First-principles data

Q: What does r²SCAN give for F diffusion along the Σ5 twist grain boundary on the (001) plane of fcc Rh (remark: this method missed its lab check)?
A: The segregation energy from its most stable site in bulk Rh (negative if bound) is -1.37 eV.